First-principles data

V-Rh compound VRh (space group Cmmm), -0.75% uniaxial strain along [010] | vdW-DF3-opt2 | near-Fermi-level density of states (DOS, window half-width ≈ 0.2 eV): 0.783 states/eV per atom | average Fermi velocity: 2.726 10⁵ m/s
SrMoAsO$_{2}$ (space group P4/mmm) | SOGGA | near-Fermi-level density of states (DOS, window half-width ≈ 0.2 eV): 0.350 states/eV per atom
TiMoReS6 (space group Cm), +3.6% uniaxial strain along [100] | optB88-vdW | near-Fermi-level density of states (DOS, window half-width ≈ 0.2 eV): 0.186 states/eV per atom
CoIn8 (space group P-62m) | MS-B86bl | near-Fermi-level density of states (DOS, window half-width ≈ 0.2 eV): 0.450 states/eV per atom
TiPt$_{2}$S$_{2}$Se$_{4}$ (space group P3m1) | LDA+SOC | near-Fermi-level density of states (DOS, window half-width ≈ 0.2 eV): 0.322 states/eV per atom
lanthanum platinum aluminum oxide LaPtAlO$_{6}$ (space group P312) | optB88-vdW | near-Fermi-level density of states (DOS, window half-width ≈ 0.2 eV): 0.892 states/eV per atom
La2PdAs2 (space group P63/mmc), at 0.5 GPa | PBEsol | near-Fermi-level density of states (DOS, window half-width ≈ 0.2 eV): 0.232 states/eV per atom
Co5Ni3Fe2 (space group Amm2) | PBEsol | near-Fermi-level density of states (DOS, window half-width ≈ 0.2 eV): 0.968 states/eV per atom | spin polarization near E$_{F}$: -59.29 % | highest spin moment of any atom: 2.479 Bohr magnetons
Rh-Ag compound Rh$_{7}$Ag (space group Fm$\bar{3}$m), -1.2% biaxial strain in the (001) plane | r2SCAN+rVV10 | near-Fermi-level density of states (DOS, window half-width ≈ 0.2 eV): 1.417 states/eV per atom | total energy per atom referenced to zero strain: 4.715 meV/atom | average in-plane normal stress (+ tensile, − compressive): -4.564 GPa
gadolinium nickel germanide GdNi$_{2}$Ge$_{2}$ (space group I4/mmm) | r2SCAN | near-Fermi-level density of states (DOS, window half-width ≈ 0.2 eV): 0.643 states/eV per atom | spin polarization near E$_{F}$: -19.33 % | highest spin moment of any atom: 6.835 Bohr magnetons
ordered Ba$_{0.5}$Sr$_{0.5}$In (space group R3m) | r2SCAN | near-Fermi-level density of states (DOS, window half-width ≈ 0.2 eV): 0.323 states/eV per atom | average Fermi velocity: 2.151 10⁵ m/s | arithmetic mean of the Voigt and Reuss shear moduli: 12.25 GPa | Young's modulus (Voigt–Reuss–Hill average): 30.17 GPa | second-order elastic constant C$_{11}$: 42.34 GPa | second-order elastic constant C$_{12}$: 18.11 GPa
lanthanum cobalt hydride LaCoH$_{5}$ (space group Immm), at 8 GPa | PBEsol | near-Fermi-level density of states (DOS, window half-width ≈ 0.2 eV): 0.110 states/eV per atom
Nb-Au compound Nb$_{2}$Au (space group I4/mcm) | WC | near-Fermi-level density of states (DOS, window half-width ≈ 0.2 eV): 0.969 states/eV per atom
Ti-Ag compound Ti$_{2}$Ag$_{5}$ (space group R$\bar{3}$m), at 3 GPa | r2SCAN | near-Fermi-level density of states (DOS, window half-width ≈ 0.2 eV): 0.538 states/eV per atom
calcium scandium manganese germanide CaScMn$_{2}$Ge$_{2}$ (space group P$\bar{3}$m1) | r2SCAN-L | near-Fermi-level density of states (DOS, window half-width ≈ 0.2 eV): 0.678 states/eV per atom | spin polarization near E$_{F}$: -57.18 % | highest spin moment of any atom: 3.490 Bohr magnetons
calcium arsenide CaAs (space group P6$_{3}$/mmc), started as wurtzite | r2SCAN | near-Fermi-level density of states (DOS, window half-width ≈ 0.2 eV): 1.502 states/eV per atom | average Fermi velocity: 2.082 10⁵ m/s | E − E(P$\bar{6}$2m): 547.7 meV/atom
Ta$_{2}$MoS$_{4}$Se$_{2}$ (space group P$\bar{6}$m2) | TASK | near-Fermi-level density of states (DOS, window half-width ≈ 0.2 eV): 0.548 states/eV per atom
gallium bismuth sulfide GaBiS$_{4}$ (space group Cmmm) | r2SCAN | near-Fermi-level density of states (DOS, window half-width ≈ 0.2 eV): 0.595 states/eV per atom
Pd5CuAg4 (space group P4/mmm), on the lattice of Pd5CuIn4 | SG4 (remark: doubtful) | near-Fermi-level density of states (DOS, window half-width ≈ 0.2 eV): 0.714 states/eV per atom
CoNiGe2Si2 (space group R3m), at 7.5 GPa | r2SCAN | near-Fermi-level density of states (DOS, window half-width ≈ 0.2 eV): 0.191 states/eV per atom
ruthenium bismuth oxide Ru$_{2}$BiO$_{6}$ (space group P$\bar{3}$1m) | LAK (remark: doubtful: the average over energy may be far from the value at the Fermi level itself, and can even change the other way) | near-Fermi-level density of states (DOS, window half-width ≈ 0.2 eV): 0.807 states/eV per atom
copper titanium telluride CuTi$_{2}$Te$_{4}$ (space group C2/m) | PBEsol | near-Fermi-level density of states (DOS, window half-width ≈ 0.2 eV): 0.756 states/eV per atom | arithmetic mean of the Voigt and Reuss shear moduli: 30.60 GPa | Young's modulus (Voigt–Reuss–Hill average): 79.06 GPa | isotropic Poisson ratio (VRH): 0.292 | longitudinal acoustic velocity (polycrystalline average): 3.861 km/s | polycrystalline transverse sound velocity: 2.093 km/s
sodium thallium arsenide NaTlAs (space group C2/m) | TM | near-Fermi-level density of states (DOS, window half-width ≈ 0.2 eV): 0.357 states/eV per atom
iron nickel silicide Fe$_{2}$NiSi (space group P4/mmm) | WC | near-Fermi-level density of states (DOS, window half-width ≈ 0.2 eV): 0.656 states/eV per atom | average Fermi velocity: 2.693 10⁵ m/s | spin polarization near E$_{F}$: -40.76 % | highest spin moment of any atom: 2.095 Bohr magnetons
hafnium iron silicide Hf$_{2}$FeSi (space group Pmmn) | r2SCAN | near-Fermi-level density of states (DOS, window half-width ≈ 0.2 eV): 0.759 states/eV per atom | spin polarization near E$_{F}$: -22.72 % | highest spin moment of any atom: 1.891 Bohr magnetons | E − E(Cmcm): 22.83 meV/atom
Ta2WS2Se4 (space group P3m1) | LDA | near-Fermi-level density of states (DOS, window half-width ≈ 0.2 eV): 0.550 states/eV per atom
Sr-Mg-Pd-Sn compound SrMgPd$_{4}$Sn$_{2}$ (space group R$\bar{3}$m) | rSCAN | near-Fermi-level density of states (DOS, window half-width ≈ 0.2 eV): 0.426 states/eV per atom
La-Zn-Al compound La$_{2}$Zn$_{5}$Al$_{3}$ (space group P$\bar{4}$m2), at 1.5 GPa | HISS+SOC (remark: doubtful) | near-Fermi-level density of states (DOS, window half-width ≈ 0.2 eV): 0.299 states/eV per atom
Rh5CuGa4 (space group P4/mmm) | r2SCAN | near-Fermi-level density of states (DOS, window half-width ≈ 0.2 eV): 0.306 states/eV per atom
indium aluminum antimonide In$_{2}$AlSb$_{3}$ (space group I4/mmm), -1.5% uniaxial strain along [110] | HSE06 | near-Fermi-level density of states (DOS, window half-width ≈ 0.2 eV): 0.525 states/eV per atom
Cr3Si-type trimolybdenum silicide, -4.5% uniaxial strain along [001], other dimensions held | r2SCAN (remark: doubtful) | near-Fermi-level density of states (DOS, window half-width ≈ 0.2 eV): 0.455 states/eV per atom
WPt$_{2}$Se$_{3}$Te$_{3}$ (space group Cm), at 4 GPa | r2SCAN+rVV10 | near-Fermi-level density of states (DOS, window half-width ≈ 0.2 eV): 0.591 states/eV per atom | arithmetic mean of the Voigt and Reuss shear moduli: 30.51 GPa | Young's modulus (Voigt–Reuss–Hill average): 80.55 GPa | isotropic Poisson ratio (VRH): 0.320